When CoNiCu(100) surface (P4/nmm) (4.9 Å film) is calculated with SCAN+rVV10 (remark: doubtful: it includes the strain energy of another functional's geometry), the E_surf is 2.56 J/m².
We ran DFT (r2SCAN) on Co_Ni in Nb3NiSe6 (P6322) (1 in 4) (remark: not the ground state) and found that its substitution energy is -0.10 eV.
When In_Ti in L12 TiRh3 (1 in 8) is calculated with r²SCAN+SOC, the substitution energy is 1.90 eV.
We ran DFT (PBEsol) on TiCu4 (I4/m) and found that its elastic stiffness coefficient c33 is 193.4 GPa, its elastic stiffness coefficient c44 is 97.75 GPa, its Poisson's ratio νH in the Hill approximation is 0.343, its longitudinal acoustic velocity (polycrystalline average) is 5.391 km/s, its polycrystalline transverse sound velocity is 2.638 km/s and its elastic-constant Debye temperature TD is 383.8 K.
We ran HSE06+D3(BJ) on TaPtSe3Te (Cm) and found that its B0 is 52 GPa.
We ran hybrid DFT (HSE06) on Rb2ZnGeSe4 (I-42m) and found that its calculated largest Eg near the Fermi energy is 2.797 eV and its calculated occupied-unoccupied gap is 2.797 eV.
When Ba2PoMnO6 (Fm-3m) is calculated with HSE12 (remark: not the ground state), the total magnetic moment per atom is 0.30 μB per atom.
When the (001) surface of SrSeO4 (I41/a) (12.1 Å film) is calculated with rSCAN, the calculated bandgap is 4.48 eV.
We ran HSE12 on a neutral Hf-on-Pt antisite in HfPtNiZn (I-4m2) (32-atom cell) and found that its average DOS within approximately ±0.4 eV of the Fermi level is 0.336 states/eV per atom.
We ran r²SCAN+rVV10 on V_Ni^0 in MgPt2Ni (P4/mmm) (32-atom cell) (remark: doubtful) and found that its total spin moment per cell is 8.183 Bohr magnetons.
When V_N^0 (site 3 of 4) in Sn3Ge2SiN8 (R3m) (56-atom cell, from the pure elements) is calculated with MACE-MPA-0 (machine-learned potential), the E_f is 1.88 eV.
We ran DFT (r2SCAN) on Cu3Nb2O8(001) surface (P-1) (17.3 Å film) (remark: not the ground state) and found that its EA is 6.76 eV.
When LuCuAs2 (P4/nmm) is calculated with DFT (PBEsol), the average DOS within approximately ±0.2 eV of the Fermi level is 0.216 states/eV per atom.
We ran r²SCAN+D3(BJ) on Sc_Zr in ZrTe5 (Cmcm) (1 in 6) (remark: doubtful) and found that its substitution energy is 0.05 eV.
When Sc3Cu7Zn2 (R-3m) is calculated with WC, the average DOS within approximately ±0.4 eV of the Fermi level is 0.688 states/eV per atom.
When NbW4Mo(100) surface (C2/m) (15.5 Å film) is calculated with DFT-LDA, the work function is 4.54 eV.